Q: What does HSE06+D3(BJ) give for CF3I in Cmce (at 0.5 GPa)?
A: The calculated band gap is 4.60 eV.

Q: What does HSE06 give for Pt₄BSi in C2/m?
A: The calculated band gap is 0.00 eV.

Q: What does r²SCAN give for PbHf₃ in Pm-3n?
A: The volume is 22.1 Å³/atom.

Task: estimate the PET-OMat-S (machine-learned potential) result for AlGaNSb in Pmc2₁.
Answer: lowest optical phonon at the zone centre (negative if imaginary) 66.65 cm⁻¹